Formula, Symmetry, System, Theory, Enthalpy of formation [eV atom⁻¹]
Cu2Sb-type MnAlGe, P4/nmm, -, PET-OMat-S (machine-learned potential), -0.23
K2AgAs, Cmcm, -, PET-OMAD-S+D3(BJ) (machine-learned potential), -0.38
In2TeS, -, atomically thin sheet, MACE-MPA-0 (machine-learned potential), -0.43
TaAs, I41md, -, PET-OMat-S (machine-learned potential), -0.52